First-principles data

Task: estimate the PBEsol result for Si: silicon with 1 Au, 2 C and 2 H added, and 2 Si removed, structure 5455f7.
Answer: energy difference ΔE with respect to the starting configuration 0.16 eV